| Compound | Space group | Functional | Result |
|---|---|---|---|
| WCo5 | P-62m | mBEEF | volume per atom 11.1 A^3/atom |
| In4AlP4Sb | Imm2 | PBEsol | minimum optical phonon frequency ω_min at the Γ point (imaginary modes negative) 34.58 cm⁻¹ |